Calculated properties

Task: estimate the DD-PBE0 on HSE06 geometries result for a boron-vacancy complex in Si (charge 0, spin 1/2, about Cs symmetry, nucleus: Si with 4 Si at 2.36 Å, 3.81 Å from the atom with the most spin) (remark: the isotropic part lacks core polarization).
Answer: ²⁹Si Fermi contact term -24.5 MHz and anisotropic HF interaction constant b for ²⁹Si (defined by A∥ = a + 2b) -4.37 MHz